DFT results

Compound	Symmetry	Case	Functional	Remark	Result
TiGeTe6	C2/m	-	optB86b-vdW	doubtful: it includes the strain energy of another functional's geometry	ΔE_f -0.31 eV/atom
InAl7Hg2Sb8Te2	Pm	-	HSE06	doubtful: it includes the strain energy of another functional's geometry	alloy formation enthalpy from the R3m parent compounds HgIn4Sb4Te and HgAl4Sb4Te 2.027 meV/atom
Sc2FePt	P4/mmm	-	PBEsol	-	atomic volume 15.8 A^3/atom
Al2Y4La	R-3m	-	PET-OMat-S (machine-learned potential)	-	lowest optical phonon frequency at Γ (imaginary shown as negative) 68.28 cm^-1
Rb3OI	Pm-3m	Br substituting for I, 1 in 7	HSE06	-	calculated width of the largest electronic gap close to E_F 1.688 eV; calculated HOMO-LUMO energy gap ΔE_HL 1.688 eV
Bi2Sr2O2S3 (010)	C2/m	5.9 Å film	MACE-MPA-0 (machine-learned potential)	-	surface formation energy 0.75 J m⁻²
Pb16CaBa7	Pm	-	PBEsol	-	atomic volume 34.9 A^3/atom
Hf4BC3	Pm-3m	F(B) defect, 1 in 4	r²SCAN	-	a 4.675 Å; mean dopant–neighbour distance over the 6 closest atoms 2.423 Å; volumetric strain based on volume per atom -0.041 %
InPtCuCe2	Pmc21	-	r²SCAN	-	ΔE_f -0.69 eV/atom
δ-chromium metal	-	Ru(Cr) defect (12-fold site), 1 in 32	mBEEF	-	energy of substitution -0.08 eV
scandium(III) selenide (Sc2Se3)	P21/m	(010) facet, 3.8 Å film	r²SCAN	-	electron affinity (EA) 4.21 eV
Ga2Ti3O	P4132	Pb(Ga) defect, 1 in 8	HSE06	-	energy of substitution 2.23 eV
CrK3H6 (110)	Fm-3m	5.9 Å film	MACE-MPA-0 (machine-learned potential)	-	surface formation energy 0.35 J m⁻²
Fe2LaSi	-	slab cut parallel to the (11-20) plane, about 8 Å thick (on the ordered crystal's own axes), with Os for the outermost Fe	HSE06	-	calculated electronic band gap 0.00 eV
Y2SiSe	P4/mmm	-	HSE06	-	density of electronic states g(E) within roughly 0.4 eV on either side of the Fermi level 0.173 states/eV per atom
Al2GaIn2BAs6	Cm	-	HSE06	-	ΔE_f -0.31 eV/atom
Zr2Se	P63/mmc	-	HISS	-	density of electronic states g(E) within roughly 0.2 eV on either side of the Fermi level 0.392 states/eV per atom
Sc4Pt2PdAg	R-3m	Zr substituting for Sc (8-fold site), 1 in 16	r²SCAN	-	energy of substitution 0.68 eV
Ra2AuO3	Immm	(001) surface, 13.4 Å film	HSE06	-	work function Φ 1.34 eV
Ga3InPAs3	R3m	Cd(In) defect, 1 in 4	HSE06	doubtful	calculated width of the largest electronic gap close to E_F 0.650 eV; total magnetization of the cell 0.000 μ_B; largest single-site spin moment (m_max) 0.000 μ_B
Mo2Ta2Si2BC5	P3m1	far pair	PET-MAD-S 1.6 (machine-learned potential)	doubtful: the cells may differ in a second way, such as a distortion that only some of them made, so their differences needn't come from the stated change	pair interaction energy (negative = attractive) 0.016 eV
Cu2AgMg	-	slab cut parallel to the (100) plane, about 10 Å thick ({110} on the underlying tetragonal axes), with In for the outermost Ag	HSE06	-	calculated electronic band gap 0.00 eV
Li2CsH6N3	Cmcm	Ge(N) defect (5-fold site), 1 in 12	PBEsol	-	energy of substitution 2.44 eV
Al3Ag4 (11-20)	R-3m	7.2 Å film	PET-OMat-S (machine-learned potential)	-	surface formation energy 0.88 J m⁻²